Simulation summary

Compound & Functional & Remark & Reaction energy (each species adsorbed separately) [eV] \\
\hline
the reaction CHOH* → HCO* + H* on Mo(321) & optB88-vdW//rev-vdW-DF2 & not checked against measurements & -1.53 \\
scission of surface-bound CHOH into surface-bound CH and OH on Cu(111) & rev-vdW-DF2 & not checked against measurements & -0.14 \\